First-principles data

We ran PBEsol0 on Ca6ZrSe8 (#225) (at a pressure of 2 GPa) and found that its calculated E_gap is 3.0 eV.
When Hf2CoP (Amm2) is calculated with HISS, the calculated E_gap is 0.0 eV.
When Ca2ZrTiN4 (#10) (at a pressure of 4 GPa) is calculated with HISS, the calculated E_gap is 1.5 eV.
When Ru2CoPtNi2Al6 (#107) is calculated with GGA-PBEsol, the calculated E_gap is 0.0 eV.